Simulation summary

Formula	Space group	System	Theory	Remark	Ir site-projected magnetic moment inside the PAW augmentation sphere, defect charge -2 [μ_B]	Ir site-projected magnetic moment inside the PAW augmentation sphere, defect charge -3 [μ_B]
ordered Sc0.125Al0.875N	Cm, #8	Ir atom occupying a Sc lattice site (IrSc), atomically ordered alloy	r²SCAN	the spin is unsure	1.14	0.53